Simulation summary

Q: What does r²SCAN-D4/SMD//B3LYP-D4 give for B(OH)2–NHSiH3 + H3O⁺(aq) (B–N acid hydrolysis, SiBN cluster model) (3 additional explicit water molecules, 1 M etchant, associative mechanism) (remark: this method missed its lab check)?
A: The Gibbs free energy of activation ΔG‡ at 25 °C for the greatest climb from the reactants or any previously reached minimum is 51.2 kJ mol⁻¹ and the log10 of the per-bond transition state theory rate in s⁻¹ at 25 °C in 1 M etchant is 3.8.

Q: What does PBE0-D3(BJ) give for gaseous Cr(C6H6)(CO)3?
A: The shortest Cr–C bond distance between the central atom and a ligand is 1.833 Å, the maximum Cr-C distance between the central atom and its ligands is 2.188 Å, the q(Cr) of the central atom, IAO is 0.44 e and the QTAIM atomic charge q(Cr) at the central atom is 1.09 e.

Q: What does ωB97M-V//ωB97X-D3(BJ) give for the gas-phase dissociative electron attachment e⁻ + GeF4(thf) → GeF3(thf)⁻ (as loosely held pieces) + F (thf: tetrahydrofuran) (remark: not checked against measurements)?
A: The thermodynamic energy threshold E_thr at 0 K is 1.59 eV.

Q: What does rev-vdW-DF2 give for CH3O adsorbate on Al3Ta(110), Al-terminated?
A: The minimum adsorbate–surface O–Al distance is 1.91 Å, the C-H bond length of the adsorbed species is 1.10 Å and the C-O bond length of the adsorbed species is 1.45 Å.

Q: What does r²SCAN+rVV10//rev-vdW-DF2 give for H atom transfer from adsorbed SiHBr2 to the Si-terminated (112) surface of tetragonal MoSi2, leaving SiBr2* (remark: not checked against measurements)?
A: The reaction energy for separately adsorbed reactants and products is -0.34 eV.

Task: estimate the RPBE ΔSCF on r²SCAN+rVV10 geometries result for an O atom (in C10H14CuO4; bonded to C, and to 2 Mo of the surface; O-C 1.45 Å, O-surface Mo 2.10 to 2.18 Å) of the adsorbed product of the step Cu(acac)2 → Cu(acac)* + acac* on clean Mo(110) (adsorption density 0.89 nm⁻²) (remark: not checked against measurements; the product may have lower forms).
Answer: XPS chemical shift of O 1s vs. O bonded to 2 H in H2O(g) (adsorbate-free surface work function added) -4.34 eV

Task: estimate the r²SCAN+rVV10 result for a Si atom (in C3H9Si; bonded to 3 C, and to O of the surface) of the adsorbed product of the step SiMe3(NMe2) → SiMe3* + NMe2* on pristine β-Ga2O3(010) (adsorption density 0.73 nm⁻²) (remark: the surface is metastable, as it has a lower form; the product may have lower forms).
Answer: Si-C bond distance 1.87 Å, Si–O bond length to the surface 1.69 Å and height z (z = 0 at the top heavy atom of the adsorbate-free surface) 1.8 Å

Task: estimate the scalar-relativistic LDA result for an isolated neutral Nb–Hg atom pair (lowest state found, referenced to the free atoms) (remark: not checked against measurements).
Answer: interatomic potential energy U(r) at r = 2.4 Å -0.446 eV, interatomic potential energy U(r) at r = 2.6 Å -0.781 eV and interatomic potential energy U(r) at r = 2.8 Å -0.808 eV

Q: What does r²SCAN + T-matrix and Boltzmann transport give for the As_{Zn} defect in wurtzite zinc monoxide (charge state +3, free-carrier scattering neglected, defect concentration 1 × 10²⁰ cm⁻³) (remark: this method missed its lab check on dopants that give free carriers; the defect's scattering is probably a little low)?
A: The 300 K lattice thermal conductivity k⊥c is 25.5 W/(m K) and the κph(300 K) along c is 27.3 W/(m K).

Q: What does PBEsol on r²SCAN geometries give for the Pt_{i} defect in Ti2N (dititanium nitride) [P4_2/mnm] (remark: not checked against measurements)?
A: The dissolution energy of Pt, referenced to bulk Pt is 3.71 eV.

Q: What does PBE0-D3(BJ)//ωB97X-D3(BJ) give for F atom elimination from CF3CHFCF3 upon gas-phase electron capture to leave the CF3CHCF3⁻ anion (parent molecule: 1,1,1,2,3,3,3-heptafluoropropane) (remark: not checked against measurements)?
A: The thermodynamic energy threshold E_thr at 0 K is 2.04 eV.

Q: What does r²SCAN+rVV10 with HSE06 band edges give for Cu on B's site in hexagonal BN (remark: less sure for a partly filled d or f shell; the host's gap may be too narrow; this method missed its lab check)?
A: The E(+1/0) - E_VBM is 0.55 eV, the E_CBM - E(+1/0) is 4.96 eV, the E(0/-1) - E_VBM is 3.09 eV, the E_CBM - E(0/-1) is 2.42 eV, the E(-1/-2) - E_VBM is 4.38 eV and the E_CBM - E(-1/-2) is 1.13 eV.